Computed values

At the ωB97M-V/SMD//B3LYP-D4 with 12 explicit outer waters and a learned potential's vibrations level, the aqueous conversion of [La(C3H2O4)(H2O)8]⁺ (tricapped trigonal prismatic, singlet, ligand bound by 1 carboxyl O) to [La(C3H2O4)(H2O)6]⁺ (dodecahedral, singlet, ligand bound by 2 carboxyl O) (balanced by liquid water; ligand, in any protonation state: malonate) (remark: not checked against measurements; unsure by about 10 kJ/mol) shows a standard Gibbs energy change at 25 °C of 2.0 kJ/mol. At the DD-PBE0 level, the H2O/2OH defect from one additional water molecule in amorphous In-Ga-Zn-O (cation composition 5:1:3) (mean over sites beside voids) (remark: a learned potential made the glass; not checked against measurements, and a related check on crystals missed) shows an energy as two hydroxyls less that as the whole molecule of -0.91 eV. According to DFT (PBEsol), wurtzite GaN with 6.25% B on the cation sublattice (fully relaxed, single Ga45B3N48 SQS) (remark: not checked against measurements) has a longitudinal sound speed along c at open circuit of 8.13 km/s. At the harmonic transition-state theory on rev-vdW-DF2 level, the elementary step Ir(CH2CHCH2)2* + H* → Ir(CH2CHCH2)* + CH3CHCH2* on Ir(211) (remark: this method missed its lab check on barriers) shows a log10 of the forward rate constant in s⁻¹ (200 °C, per site at unit coverages) of 0.4, a log10 of the forward rate constant in s⁻¹ (300 °C, per site at unit coverages) of 2.6, a log10 of the forward rate constant in s⁻¹ (400 °C, per site at unit coverages) of 4.1 and a log10 of the backward rate constant in s⁻¹ (300 °C, per site at unit coverages) of 4.0. At the ωB97X-D3(BJ) level, gaseous InMe3(PH3)⁻ (doublet, in loosely held pieces, anion of: trimethyl(phosphine)indium) shows a shortest In-C distance of 2.230 Å and a In-P distance of 4.165 Å. According to r2SCAN-D4//ωB97X-D3(BJ) (ωB97X-V for some structures), the gas-phase oxidative addition MoCp(CO)(NO) + CH3OH → MoH(CH3O)Cp(CO)(NO) (remark: the same calculation in ωB97M-V missed its lab check on transition metals' reaction enthalpies) has a reaction enthalpy at 298 K of -103.8 kJ/mol. At the r2SCAN on HSE06 geometries level, a vacancy of Ga next to interstitial H in wurtzite GaN (space group P63mc) (charge +1, spin 3/2, about Cs symmetry, nucleus: Ga with 4 N at 1.93 to 1.95 Å, 1.95 Å from the atom with the most spin, mean of 2 alike) (remark: a state with opposed spins is lower; the ground state is unsure) shows a quadrupole coupling eQVzz/h of ⁶⁹Ga of 11.1 MHz and a net spin on the atom (in its Voronoi cell) of -0.005 electrons. At the ωB97M-V//ωB97X-D3(BJ) level, the gas-phase dissociative electron attachment e⁻ + SnHBr → SnH + Br⁻ (remark: not checked against measurements) shows a thermochemical threshold energy at 0 K of -0.01 eV.